Compound; Space group; Case; Method; Net magnetic moment [μB per atom]
MnSe; Pmc21; -2% uniaxial strain along [100]; DFT-LDA; 0.0